compound; space group; case; functional; mean distance to the closest neighbouring atom [angstrom]; film thickness measured between the outermost atomic centers [angstrom]; separation of the closest pair of atoms [angstrom]
tetragonal CaRu2As2(100) surface; I4/mmm, tetragonal; t_film = 4.2 Å; r2SCAN meta-GGA; 2.514; 2.675; 2.422